Simulation summary

CaAg(SeO4)2 [C2/m] was studied in DFT (r2SCAN), where its effective mass of conduction electrons along a direction inclined 2° to the reciprocal lattice vector a* equals 13 m₀ and its electron effective mass along the b axis equals 22 m₀.
BaAl2(CO3)2(OH)4·3H2O [P-1] was studied in r2SCAN+rVV10, where its a-axis electron effective mass equals 0.55 m₀, its effective electron mass at 6° to the ab-plane normal equals 0.64 m₀ and its effective electron mass along a direction 7° from [010] equals 1.1 m₀.
Within r2SCAN+rVV10, monoclinic CrPSeS3 [No. 12] is found to have an electron effective mass along the b axis of 0.65 m₀, an a-axis electron effective mass of 1.0 m₀ and an electron effective mass perpendicular to the ab plane of 16 m₀.
Within DFT (r2SCAN), orthorhombic CaTi2O2(PO4)2 [No. 43] is found to have an effective electron mass in the c direction of 3.0 m₀, an a-axis electron effective mass of 3.8 m₀ and an electron effective mass along the b axis of 4.2 m₀.